Simulation summary

formula & case & method & remark & length of the S-H bond, charge 0 [Å] & harmonic S-H stretch wavenumber, charge state 0 [cm⁻¹] & anharmonic ν(S-H), q = 0 [cm⁻¹] & harmonic ω(S-D) at charge state 0 [cm⁻¹] & anharmonic S–D stretching-mode wavenumber (q = 0) [cm⁻¹] \\
\hline
Si dangling bond (backed by one Ge, one O and one Si) with added SH near the interface of HfO2/SiO2 on Si0.5Ge0.5(001) strained to Si & Si0.5Ge0.5 side, 0.6 Å from interface 1, i.e. the upper (001) face of Si0.5Ge0.5 meeting SiO2 & r2SCAN & one site in one model; this method missed its lab check & 1.344 & 2648 & 2542 & 1901 & 1847 \\